DFT results

Compound, Space group, Case, Functional, Mean density of states in a window of roughly ±0.2 eV centred on EF [states/eV per atom], Near-EF spin polarization [%], Largest atomic spin magnetic moment [μ_B]
NiPt, P-6m2, "(11-20) face, 6.7 Å slab", AM05, 1.714, -53.52, 0.820